When SrRh2GaSi (strontium rhodium gallium silicide) (P4/nmm, #129) is calculated with DFT (r2SCAN), the mean Bader basin volume (Sr) is 16.8 Å³, the mean Bader basin volume (Rh) is 21.6 Å³, the mean Bader basin volume (Ga) is 15.7 Å³ and the mean Bader basin volume (Si) is 14.4 Å³. When Cs3NaTh2Se6 (cesium sodium thorium selenide) (C2/m, #12) is calculated with r2SCAN+rVV10, the mean Bader basin volume (Cs) is 38.4 Å³, the mean Bader basin volume (Na) is 10.4 Å³, the mean Bader basin volume (Th) is 22.4 Å³ and the mean Bader basin volume (Se) is 40.5 Å³. We ran DFT (r2SCAN) on intermetallic Nb14VMo (P4/mmm, #123) and found that its mean Bader basin volume (Nb) is 17.8 Å³, its mean Bader basin volume (V) is 14.3 Å³ and its mean Bader basin volume (Mo) is 19.4 Å³. We ran DFT (r2SCAN) on intermetallic VNi5Al4 (P4/mmm, #123) and found that its mean Bader basin volume (V) is 10.4 Å³, its mean Bader basin volume (Ni) is 17.0 Å³ and its mean Bader basin volume (Al) is 5.7 Å³. We ran r2SCAN+rVV10 on C26H20B2Cl2N4O4 (P-1, #2) and found that its mean Bader basin volume (C) is 10.4 Å³, its mean Bader basin volume (H) is 5.4 Å³, its mean Bader basin volume (B) is 2.0 Å³, its mean Bader basin volume (O) is 18.9 Å³, its mean Bader basin volume (N) is 14.6 Å³ and its mean Bader basin volume (Cl) is 30.4 Å³. When Sc3IrO (scandium iridium oxide) (Pm-3m, #221) is calculated with DFT (r2SCAN), the mean Bader basin volume (Sc) is 10.8 Å³, the mean Bader basin volume (Ir) is 35.7 Å³ and the mean Bader basin volume (O) is 10.9 Å³. We ran r2SCAN+rVV10 on Tl3LaAc2Te6 (thallium lanthanum actinium telluride) (C2/m, #12) and found that its mean Bader basin volume (Tl) is 33.4 Å³, its mean Bader basin volume (La) is 24.1 Å³, its mean Bader basin volume (Ac) is 27.7 Å³ and its mean Bader basin volume (Te) is 47.9 Å³. When Ba7Bi4O (barium bismuth oxide) (C2/m, #12) is calculated with r2SCAN+rVV10, the mean Bader basin volume (Ba) is 33.4 Å³, the mean Bader basin volume (Bi) is 66.0 Å³ and the mean Bader basin volume (O) is 24.4 Å³. When LaRu2SiC (Cmcm, #63) is calculated with DFT (r2SCAN), the mean Bader basin volume (La) is 19.1 Å³, the mean Bader basin volume (Ru) is 17.5 Å³, the mean Bader basin volume (Si) is 14.4 Å³ and the mean Bader basin volume (C) is 11.8 Å³. We ran DFT (r2SCAN) on Ti2Al4C5 (titanium aluminum carbide) (R-3m, #166) and found that its mean Bader basin volume (Ti) is 8.3 Å³, its mean Bader basin volume (Al) is 4.1 Å³ and its mean Bader basin volume (C) is 17.4 Å³. We ran DFT (r2SCAN) on intermetallic Cu2TiGa (F-43m, #216) and found that its mean Bader basin volume (Cu) is 13.7 Å³, its mean Bader basin volume (Ti) is 10.3 Å³ and its mean Bader basin volume (Ga) is 15.8 Å³. When SrLaCrO4 (strontium lanthanum chromium oxide) (I4mm, #107) is calculated with r2SCAN+U, the mean Bader basin volume (Sr) is 15.8 Å³, the mean Bader basin volume (La) is 18.2 Å³, the mean Bader basin volume (Cr) is 7.3 Å³ and the mean Bader basin volume (O) is 12.9 Å³.